## gas-phase reaction Ru(C2H5)Cp(CO) + Si(OOH)(OSiH3)3 → RuH(OOSi(OSiH3)3)(C2H5)Cp(CO), second reactant: a molecular model of a hydroperoxide; surface modeled: silica
transition-state theory with Eckart tunneling on PW6B95-D3(BJ)//ωB97X-D3(BJ) results
remark: not checked against measurements
log10 of the high-pressure-limit rate constant (cm³ molecule⁻¹ s⁻¹) at 100 °C: -24.7
log10 of the high-pressure-limit rate constant (cm³ molecule⁻¹ s⁻¹) at 200 °C: -23.1
log10 of the high-pressure-limit rate constant (cm³ molecule⁻¹ s⁻¹) at 300 °C: -22.1
log10 of the high-pressure-limit rate constant (cm³ molecule⁻¹ s⁻¹) at 400 °C: -21.3

## homogeneous gas reaction in which Pt(CH2CHCH2)2 oxidatively adds NH3 to afford PtH(CH2CHCH2)2(NH2)
transition-state theory with Eckart tunneling on ωB97M-V//ωB97X-D3(BJ) results
remark: this method missed its lab check on rates; may be far slower at low pressure
log10 of the high-pressure-limit rate constant (cm³ molecule⁻¹ s⁻¹) at 100 °C: -38.3
log10 of the high-pressure-limit rate constant (cm³ molecule⁻¹ s⁻¹) at 200 °C: -32.9
log10 of the high-pressure-limit rate constant (cm³ molecule⁻¹ s⁻¹) at 300 °C: -29.3
log10 of the high-pressure-limit rate constant (cm³ molecule⁻¹ s⁻¹) at 400 °C: -26.7

## the gas-phase reaction HfCpCl3 + cyclo[NHSiH2NHSiH2] → Hf(cyclo[NSiH2NHSiH2])CpCl2 + HCl, second reactant: a molecular model of a silazane ring of two Si; surface modeled: silicon nitride
transition-state theory with Eckart tunneling on ωB97M-V//ωB97X-D3(BJ) results
remark: not checked against measurements; a structure keeps a stray imaginary mode; a lower saddle may exist
log10 of the high-pressure-limit rate constant (cm³ molecule⁻¹ s⁻¹) at 100 °C: -23.1
log10 of the high-pressure-limit rate constant (cm³ molecule⁻¹ s⁻¹) at 200 °C: -21.6
log10 of the high-pressure-limit rate constant (cm³ molecule⁻¹ s⁻¹) at 300 °C: -20.5
log10 of the high-pressure-limit rate constant (cm³ molecule⁻¹ s⁻¹) at 400 °C: -19.8

## the gas-phase abstraction TiCl4 + SiCl3 → TiCl3 + SiCl4
transition-state theory with Eckart tunneling on CCSD(T)//ωB97X-D3(BJ) results
remark: not checked against measurements; overstated, as the saddle lies below the reactants; its basis overbinds saddles with such heavy atoms, so the barrier is probably too low
log10 of the high-pressure-limit rate constant (cm³ molecule⁻¹ s⁻¹) at 100 °C: -16.1
log10 of the high-pressure-limit rate constant (cm³ molecule⁻¹ s⁻¹) at 200 °C: -15.9
log10 of the high-pressure-limit rate constant (cm³ molecule⁻¹ s⁻¹) at 300 °C: -15.8
log10 of the high-pressure-limit rate constant (cm³ molecule⁻¹ s⁻¹) at 400 °C: -15.7

## gas-phase formation of MoO2(CH3O)F and HF from MoO2F2 and CH3OH by protonolysis
transition-state theory with Eckart tunneling on r²SCAN-D4//ωB97X-D3(BJ) results
remark: the same calculation in ωB97M-V missed its lab check on rates
log10 of the high-pressure-limit rate constant (cm³ molecule⁻¹ s⁻¹) at 100 °C: -14.5
log10 of the high-pressure-limit rate constant (cm³ molecule⁻¹ s⁻¹) at 200 °C: -14.5
log10 of the high-pressure-limit rate constant (cm³ molecule⁻¹ s⁻¹) at 300 °C: -14.4
log10 of the high-pressure-limit rate constant (cm³ molecule⁻¹ s⁻¹) at 400 °C: -14.4

## the gas-phase oxidative addition Rh(acac)(cod) + NH3 → RhH(acac)(NH2)(cod), acac: acetylacetonate, cod: 1,5-cyclooctadiene
transition-state theory with Eckart tunneling on PBE0-D3(BJ)//ωB97X-D3(BJ) results
remark: the same calculation in ωB97M-V missed its lab check on rates; may be far slower at low pressure
log10 of the high-pressure-limit rate constant (cm³ molecule⁻¹ s⁻¹) at 100 °C: -36.5
log10 of the high-pressure-limit rate constant (cm³ molecule⁻¹ s⁻¹) at 200 °C: -31.6
log10 of the high-pressure-limit rate constant (cm³ molecule⁻¹ s⁻¹) at 300 °C: -28.4
log10 of the high-pressure-limit rate constant (cm³ molecule⁻¹ s⁻¹) at 400 °C: -26.1

## gas-phase abstraction reaction of Ga(C2H5)3 with OH to give Ga(C2H4)(C2H5)2 and H2O
transition-state theory with Eckart tunneling on PBE0-D3(BJ)//ωB97X-D3(BJ) results
remark: in ωB97M-V at 300 °C it's limited by collisions, so only an upper bound; overstated, as the saddle lies below the reactants
log10 of the high-pressure-limit rate constant (cm³ molecule⁻¹ s⁻¹) at 100 °C: -9.2
log10 of the high-pressure-limit rate constant (cm³ molecule⁻¹ s⁻¹) at 200 °C: -9.2
log10 of the high-pressure-limit rate constant (cm³ molecule⁻¹ s⁻¹) at 300 °C: -9.2
log10 of the high-pressure-limit rate constant (cm³ molecule⁻¹ s⁻¹) at 400 °C: -9.1

## gas-phase reaction Ru(tmm)(CO)2 + SiH3NHSiH3 → RuH(N(SiH3)2)(tmm)(CO)2, second reactant: a molecular model of an imide bridge; surface modeled: silicon nitride; tmm: trimethylenemethane
transition-state theory with Eckart tunneling on r²SCAN-D4//ωB97X-D3(BJ) results
remark: not checked against measurements; in ωB97M-V at 300 °C it's limited by the product's own Gibbs energy, so only an upper bound; the pair has a much lower bound form, so the molecule may stay on the site instead; a species has a lower, rearranged form; needs a change of spin, so may be far slower; a species is a high-lying triplet, not what would really form
singlet-channel log₁₀[k_∞(100 °C)/(cm³ molecule⁻¹ s⁻¹)]: -33.1
singlet-channel log₁₀[k_∞(200 °C)/(cm³ molecule⁻¹ s⁻¹)]: -29.0
singlet-channel log₁₀[k_∞(300 °C)/(cm³ molecule⁻¹ s⁻¹)]: -26.2
singlet-channel log₁₀[k_∞(400 °C)/(cm³ molecule⁻¹ s⁻¹)]: -24.3

## gas-phase reaction Al(CH3)3 + Si(NH2)4 → Al(NHSi(NH2)3)(CH3)2 + CH4, second reactant: a molecular model of an amino group; surface modeled: silicon nitride
transition-state theory with Eckart tunneling on ωB97M-V//ωB97X-D3(BJ) results
remark: not checked against measurements
log10 of the high-pressure-limit rate constant (cm³ molecule⁻¹ s⁻¹) at 100 °C: -16.6
log10 of the high-pressure-limit rate constant (cm³ molecule⁻¹ s⁻¹) at 200 °C: -16.2
log10 of the high-pressure-limit rate constant (cm³ molecule⁻¹ s⁻¹) at 300 °C: -15.9
log10 of the high-pressure-limit rate constant (cm³ molecule⁻¹ s⁻¹) at 400 °C: -15.6

## gas-phase protolysis Ir(acac)(CO)2 + N2H4 → Ir(NH2NH)(CO)2 + Hacac, Hacac: acetylacetone (enol), acac: acetylacetonate
transition-state theory with Eckart tunneling on ωB97M-V//ωB97X-D3(BJ) results
remark: this method missed its lab check on rates
log10 of the high-pressure-limit rate constant (cm³ molecule⁻¹ s⁻¹) at 100 °C: -26.8
log10 of the high-pressure-limit rate constant (cm³ molecule⁻¹ s⁻¹) at 200 °C: -24.1
log10 of the high-pressure-limit rate constant (cm³ molecule⁻¹ s⁻¹) at 300 °C: -22.4
log10 of the high-pressure-limit rate constant (cm³ molecule⁻¹ s⁻¹) at 400 °C: -21.1

## gas-phase ligand exchange Rh(acac)(cod) + SiH2Cl2 → Rh(cod)Cl + SiH2ClOC(CH3)(CHC(CH3)(O)), acac: acetylacetonate, cod: 1,5-cyclooctadiene
transition-state theory with Eckart tunneling on PW6B95-D3(BJ)//ωB97X-D3(BJ) results
remark: not checked against measurements
log10 of the high-pressure-limit rate constant (cm³ molecule⁻¹ s⁻¹) at 100 °C: -22.9
log10 of the high-pressure-limit rate constant (cm³ molecule⁻¹ s⁻¹) at 200 °C: -21.4
log10 of the high-pressure-limit rate constant (cm³ molecule⁻¹ s⁻¹) at 300 °C: -20.4
log10 of the high-pressure-limit rate constant (cm³ molecule⁻¹ s⁻¹) at 400 °C: -19.6

## gas-phase formation of Rh(SiHCl2)(PF3)2 and HCl from RhCl(PF3)2 and SiH2Cl2 by silylation
transition-state theory with Eckart tunneling on PW6B95-D3(BJ)//ωB97X-D3(BJ) results
remark: not checked against measurements; overstated, as the saddle lies below the reactants
log10 of the high-pressure-limit rate constant (cm³ molecule⁻¹ s⁻¹) at 100 °C: -14.4
log10 of the high-pressure-limit rate constant (cm³ molecule⁻¹ s⁻¹) at 200 °C: -14.5
log10 of the high-pressure-limit rate constant (cm³ molecule⁻¹ s⁻¹) at 300 °C: -14.6
log10 of the high-pressure-limit rate constant (cm³ molecule⁻¹ s⁻¹) at 400 °C: -14.6

## gas-phase reaction SiCl(CH3)3 + Si(NH2)3 → Si(CH3)3 + SiCl(NH2)3, second reactant: a molecular model of a K centre, which is a threefold Si with an unpaired electron; surface modeled: silicon nitride
transition-state theory with Eckart tunneling on ωB97M-V//ωB97X-D3(BJ) results
remark: not checked against measurements
log10 of the high-pressure-limit rate constant (cm³ molecule⁻¹ s⁻¹) at 100 °C: -23.5
log10 of the high-pressure-limit rate constant (cm³ molecule⁻¹ s⁻¹) at 200 °C: -21.7
log10 of the high-pressure-limit rate constant (cm³ molecule⁻¹ s⁻¹) at 300 °C: -20.6
log10 of the high-pressure-limit rate constant (cm³ molecule⁻¹ s⁻¹) at 400 °C: -19.8

## the gas-phase insertion SiBr4 + SiCl2 → SiBr3SiBrCl2
transition-state theory with Eckart tunneling on r²SCAN-D4//ωB97X-D3(BJ) results
remark: the same calculation in ωB97M-V missed its lab check on rates; may be far slower at low pressure
log10 of the high-pressure-limit rate constant (cm³ molecule⁻¹ s⁻¹) at 100 °C: -18.5
log10 of the high-pressure-limit rate constant (cm³ molecule⁻¹ s⁻¹) at 200 °C: -17.7
log10 of the high-pressure-limit rate constant (cm³ molecule⁻¹ s⁻¹) at 300 °C: -17.2
log10 of the high-pressure-limit rate constant (cm³ molecule⁻¹ s⁻¹) at 400 °C: -16.8

## gas-phase reaction Hf(MeCp)2(CH3)2 + HOSiH2OSiH2OH → Hf(OSiH2OSiH2OH)(MeCp)(CH3)2 + MeCpH, path: direct proton transfer from the second OH; second reactant: a molecular model of a pair of neighbouring silanols; surface modeled: silica; MeCpH: 1-methylcyclopentadiene
transition-state theory with Eckart tunneling on r²SCAN-D4//ωB97X-D3(BJ) results
remark: not checked against measurements; part of the path wasn't followed, so the barrier may be higher
log10 of the high-pressure-limit rate constant (cm³ molecule⁻¹ s⁻¹) at 100 °C: -25.8
log10 of the high-pressure-limit rate constant (cm³ molecule⁻¹ s⁻¹) at 200 °C: -24.1
log10 of the high-pressure-limit rate constant (cm³ molecule⁻¹ s⁻¹) at 300 °C: -22.9
log10 of the high-pressure-limit rate constant (cm³ molecule⁻¹ s⁻¹) at 400 °C: -22.1

## gas-phase abstraction TiCpCl3 + CH3 → TiCpCl2 + CH3Cl
transition-state theory with Eckart tunneling on PBE0-D3(BJ)//ωB97X-D3(BJ) results
remark: not checked against measurements
log10 of the high-pressure-limit rate constant (cm³ molecule⁻¹ s⁻¹) at 100 °C: -17.5
log10 of the high-pressure-limit rate constant (cm³ molecule⁻¹ s⁻¹) at 200 °C: -16.6
log10 of the high-pressure-limit rate constant (cm³ molecule⁻¹ s⁻¹) at 300 °C: -16.1
log10 of the high-pressure-limit rate constant (cm³ molecule⁻¹ s⁻¹) at 400 °C: -15.7

## gas-phase formation of Nb(CH3)2Cl3 and CH4 from Nb(CH3)3Cl2 and HCl by protonolysis
transition-state theory with Eckart tunneling on r²SCAN-D4//ωB97X-D3(BJ) results
remark: the same calculation in ωB97M-V missed its lab check on rates
log10 of the high-pressure-limit rate constant (cm³ molecule⁻¹ s⁻¹) at 100 °C: -16.7
log10 of the high-pressure-limit rate constant (cm³ molecule⁻¹ s⁻¹) at 200 °C: -15.9
log10 of the high-pressure-limit rate constant (cm³ molecule⁻¹ s⁻¹) at 300 °C: -15.4
log10 of the high-pressure-limit rate constant (cm³ molecule⁻¹ s⁻¹) at 400 °C: -15.0

## abstraction reaction NbCl5 + H → NbCl4 + HCl in the gas phase
transition-state theory with Eckart tunneling on PBE0-D3(BJ)//ωB97X-D3(BJ) results
remark: not checked against measurements
log10 of the high-pressure-limit rate constant (cm³ molecule⁻¹ s⁻¹) at 100 °C: -10.5
log10 of the high-pressure-limit rate constant (cm³ molecule⁻¹ s⁻¹) at 200 °C: -10.4
log10 of the high-pressure-limit rate constant (cm³ molecule⁻¹ s⁻¹) at 300 °C: -10.2
log10 of the high-pressure-limit rate constant (cm³ molecule⁻¹ s⁻¹) at 400 °C: -10.1

## gas-phase formation of Rh(SiH3)(PF3)2 and HCl from RhCl(PF3)2 and SiH4 by silylation
transition-state theory with Eckart tunneling on PBE0-D3(BJ)//ωB97X-D3(BJ) results
remark: not checked against measurements
log10 of the high-pressure-limit rate constant (cm³ molecule⁻¹ s⁻¹) at 100 °C: -14.0
log10 of the high-pressure-limit rate constant (cm³ molecule⁻¹ s⁻¹) at 200 °C: -13.2
log10 of the high-pressure-limit rate constant (cm³ molecule⁻¹ s⁻¹) at 300 °C: -13.0
log10 of the high-pressure-limit rate constant (cm³ molecule⁻¹ s⁻¹) at 400 °C: -12.9

## gas-phase formation of MoO2ClI and HCl from MoO2Cl2 and HI by protonolysis
transition-state theory with Eckart tunneling on CCSD(T)//ωB97X-D3(BJ) results
remark: the same calculation in ωB97M-V missed its lab check on rates; its basis overbinds saddles with such heavy atoms, so the barrier is probably too low
log10 of the high-pressure-limit rate constant (cm³ molecule⁻¹ s⁻¹) at 100 °C: -20.9
log10 of the high-pressure-limit rate constant (cm³ molecule⁻¹ s⁻¹) at 200 °C: -19.3
log10 of the high-pressure-limit rate constant (cm³ molecule⁻¹ s⁻¹) at 300 °C: -18.2
log10 of the high-pressure-limit rate constant (cm³ molecule⁻¹ s⁻¹) at 400 °C: -17.4

## the gas-phase silylation SiH(CH3)3 + Si2H6 → CH3Si(CH3)2SiH3 + SiH4
transition-state theory with Eckart tunneling on PW6B95-D3(BJ)//ωB97X-D3(BJ) results
remark: not checked against measurements
log10 of the high-pressure-limit rate constant (cm³ molecule⁻¹ s⁻¹) at 100 °C: -49.9
log10 of the high-pressure-limit rate constant (cm³ molecule⁻¹ s⁻¹) at 200 °C: -42.5
log10 of the high-pressure-limit rate constant (cm³ molecule⁻¹ s⁻¹) at 300 °C: -37.6
log10 of the high-pressure-limit rate constant (cm³ molecule⁻¹ s⁻¹) at 400 °C: -34.1

## gas-phase reaction MoOCl4 + SiF(OSiH3)3 → Mo(OSi(OSiH3)3)Cl4F, second reactant: a molecular model of a fluoride; surface modeled: silica
transition-state theory with Eckart tunneling on ωB97M-V//ωB97X-D3(BJ) results
remark: not checked against measurements
log10 of the high-pressure-limit rate constant (cm³ molecule⁻¹ s⁻¹) at 100 °C: -34.8
log10 of the high-pressure-limit rate constant (cm³ molecule⁻¹ s⁻¹) at 200 °C: -30.9
log10 of the high-pressure-limit rate constant (cm³ molecule⁻¹ s⁻¹) at 300 °C: -28.4
log10 of the high-pressure-limit rate constant (cm³ molecule⁻¹ s⁻¹) at 400 °C: -26.6

## gas-phase addition pathway from MoO2I2 + SiH4 to MoO(SiH3)(OH)I2
transition-state theory with Eckart tunneling on ωB97M-V//ωB97X-D3(BJ) results
remark: not checked against measurements; may be far slower at low pressure
log10 of the high-pressure-limit rate constant (cm³ molecule⁻¹ s⁻¹) at 100 °C: -37.3
log10 of the high-pressure-limit rate constant (cm³ molecule⁻¹ s⁻¹) at 200 °C: -32.3
log10 of the high-pressure-limit rate constant (cm³ molecule⁻¹ s⁻¹) at 300 °C: -29.0
log10 of the high-pressure-limit rate constant (cm³ molecule⁻¹ s⁻¹) at 400 °C: -26.6

## gas-phase protolysis MoH2Cp2 + HI → MoH2CpI + CpH
transition-state theory with Eckart tunneling on PBE0-D3(BJ)//ωB97X-D3(BJ) results
remark: the same calculation in ωB97M-V missed its lab check on rates
log10 of the high-pressure-limit rate constant (cm³ molecule⁻¹ s⁻¹) at 100 °C: -24.8
log10 of the high-pressure-limit rate constant (cm³ molecule⁻¹ s⁻¹) at 200 °C: -21.8
log10 of the high-pressure-limit rate constant (cm³ molecule⁻¹ s⁻¹) at 300 °C: -20.3
log10 of the high-pressure-limit rate constant (cm³ molecule⁻¹ s⁻¹) at 400 °C: -19.2

## vapor-phase ligand metathesis of CuI with SiH2Cl2 giving CuCl and SiH2ClI
transition-state theory with Eckart tunneling on r²SCAN-D4//ωB97X-D3(BJ) results
remark: not checked against measurements
log10 of the high-pressure-limit rate constant (cm³ molecule⁻¹ s⁻¹) at 100 °C: -17.4
log10 of the high-pressure-limit rate constant (cm³ molecule⁻¹ s⁻¹) at 200 °C: -15.6
log10 of the high-pressure-limit rate constant (cm³ molecule⁻¹ s⁻¹) at 300 °C: -14.5
log10 of the high-pressure-limit rate constant (cm³ molecule⁻¹ s⁻¹) at 400 °C: -13.6

## gas-phase abstraction reaction of BCl3 with SiCl3 to give BCl2 and SiCl4
transition-state theory with Eckart tunneling on PW6B95-D3(BJ)//ωB97X-D3(BJ) results
log10 of the high-pressure-limit rate constant (cm³ molecule⁻¹ s⁻¹) at 100 °C: -23.0
log10 of the high-pressure-limit rate constant (cm³ molecule⁻¹ s⁻¹) at 200 °C: -21.2
log10 of the high-pressure-limit rate constant (cm³ molecule⁻¹ s⁻¹) at 300 °C: -20.1
log10 of the high-pressure-limit rate constant (cm³ molecule⁻¹ s⁻¹) at 400 °C: -19.2

## gas-phase reaction CH3CH2SH + cyclo[CH2SiH2CH2SiH2] → CH3CH2SSiH2CH2SiH2CH3, second reactant: a molecular model of a carbosilane ring of two Si; surface modeled: a low-k organosilicate
transition-state theory with Eckart tunneling on PBE0-D3(BJ)//ωB97X-D3(BJ) results
remark: not checked against measurements
log10 of the high-pressure-limit rate constant (cm³ molecule⁻¹ s⁻¹) at 100 °C: -35.5
log10 of the high-pressure-limit rate constant (cm³ molecule⁻¹ s⁻¹) at 200 °C: -31.2
log10 of the high-pressure-limit rate constant (cm³ molecule⁻¹ s⁻¹) at 300 °C: -28.4
log10 of the high-pressure-limit rate constant (cm³ molecule⁻¹ s⁻¹) at 400 °C: -26.3

## gas-phase abstraction Ru(Me-amd)2(CO)2 + H → Ru(CH3NC(CH3)NCH2)(Me-amd)(CO)2 + H2, Me-amd: N,N'-dimethylacetamidinate
transition-state theory with Eckart tunneling on ωB97M-V//ωB97X-D3(BJ) results
remark: not checked against measurements
log10 of the high-pressure-limit rate constant (cm³ molecule⁻¹ s⁻¹) at 100 °C: -12.8
log10 of the high-pressure-limit rate constant (cm³ molecule⁻¹ s⁻¹) at 200 °C: -12.4
log10 of the high-pressure-limit rate constant (cm³ molecule⁻¹ s⁻¹) at 300 °C: -12.2
log10 of the high-pressure-limit rate constant (cm³ molecule⁻¹ s⁻¹) at 400 °C: -11.9

## gas-phase formation of Ta(CH3O)Br4 and HBr from TaBr5 and CH3OH by protonolysis
transition-state theory with Eckart tunneling on r²SCAN-D4//ωB97X-D3(BJ) results
remark: the same calculation in ωB97M-V missed its lab check on rates; overstated, as the saddle lies below the reactants
log10 of the high-pressure-limit rate constant (cm³ molecule⁻¹ s⁻¹) at 100 °C: -12.1
log10 of the high-pressure-limit rate constant (cm³ molecule⁻¹ s⁻¹) at 200 °C: -12.5
log10 of the high-pressure-limit rate constant (cm³ molecule⁻¹ s⁻¹) at 300 °C: -12.7
log10 of the high-pressure-limit rate constant (cm³ molecule⁻¹ s⁻¹) at 400 °C: -12.9

## gas-phase reaction MoOF4 + HOSiH2OSiH2OH → Mo(OSiH2OSiH2OH)(OH)F4, path: proton relay through the neighboring OH; second reactant: a molecular model of a pair of neighbouring silanols; surface modeled: silica
transition-state theory with Eckart tunneling on ωB97M-V//ωB97X-D3(BJ) results
remark: not checked against measurements; the direct proton transfer may be lower
log10 of the high-pressure-limit rate constant (cm³ molecule⁻¹ s⁻¹) at 100 °C: -24.3
log10 of the high-pressure-limit rate constant (cm³ molecule⁻¹ s⁻¹) at 200 °C: -22.7
log10 of the high-pressure-limit rate constant (cm³ molecule⁻¹ s⁻¹) at 300 °C: -21.6
log10 of the high-pressure-limit rate constant (cm³ molecule⁻¹ s⁻¹) at 400 °C: -20.8

## gas-phase addition pathway from RuO4 + CH3OH to RuO3(CH3O)(OH)
transition-state theory with Eckart tunneling on PBE0-D3(BJ)//ωB97X-D3(BJ) results
remark: not checked against measurements; may be far slower at low pressure
log10 of the high-pressure-limit rate constant (cm³ molecule⁻¹ s⁻¹) at 100 °C: -28.6
log10 of the high-pressure-limit rate constant (cm³ molecule⁻¹ s⁻¹) at 200 °C: -25.4
log10 of the high-pressure-limit rate constant (cm³ molecule⁻¹ s⁻¹) at 300 °C: -23.3
log10 of the high-pressure-limit rate constant (cm³ molecule⁻¹ s⁻¹) at 400 °C: -21.8

## the gas-phase ligand exchange HfCl4 + Al(C2H5)3 → Hf(C2H5)Cl3 + Al(C2H5)2Cl
transition-state theory with Eckart tunneling on r²SCAN-D4//ωB97X-D3(BJ) results
remark: not checked against measurements; a lower saddle may exist; overstated, as the saddle lies below the reactants
log10 of the high-pressure-limit rate constant (cm³ molecule⁻¹ s⁻¹) at 100 °C: -14.2
log10 of the high-pressure-limit rate constant (cm³ molecule⁻¹ s⁻¹) at 200 °C: -14.5
log10 of the high-pressure-limit rate constant (cm³ molecule⁻¹ s⁻¹) at 300 °C: -14.6
log10 of the high-pressure-limit rate constant (cm³ molecule⁻¹ s⁻¹) at 400 °C: -14.6